crystal  symmetry  functional  σ_abs/V for a small spherical nanoparticle in water at λ = 400–700 nm [μm²/μm³]  σ_abs/V for a small spherical nanoparticle in water at λ = 700–1350 nm [μm²/μm³]
Ca3IrAg2 intermetallic  #65  r²SCAN  34  4.7